Calculated properties

## Sc24GeTe11S24 (Pmmm, No. 47)
HSEsol results
mean atomic volume: 24.2 Å3/atom

## Ba2CBi (C2)
r²SCAN+rVV10 results
mean atomic volume: 34.2 Å3/atom

## Ti2GeSi3 (C2221)
DFT (r2SCAN) results
mean atomic volume: 14.4 Å3/atom

## Au4PaSb3P8F48 (P-1)
HSE06+D3 results
mean atomic volume: 16.5 Å3/atom

## Hf4AsN4Te (P-6m2, No. 187)
DFT (r2SCAN) results
mean atomic volume: 15.8 Å3/atom

## Sr10Ca2Ga4Al10O32Te (I-4, No. 82)
DFT (r2SCAN) results
mean atomic volume: 16.1 Å3/atom

## Cs4ZnSe4 (P21212, No. 18)
r²SCAN+rVV10 results
mean atomic volume: 41.5 Å3/atom

## CaPbV2O8 (I-4m2, No. 119)
DFT (r2SCAN) results
mean atomic volume: 13.1 Å3/atom

## Mg2SeS (Pmmn, No. 59)
DFT (r2SCAN) results
mean atomic volume: 19.0 Å3/atom

## Ba5Ru2O9I2 (P63/mmc, No. 194)
r²SCAN+rVV10 results
mean atomic volume: 22.0 Å3/atom

## Cs3Mg2ZnAs3 (Pmmn, No. 59)
HSE06+D3 results
mean atomic volume: 27.7 Å3/atom

## BiMg2ZnTe5 (P3m1, No. 156)
rev-vdW-DF2 results
mean atomic volume: 33.5 Å3/atom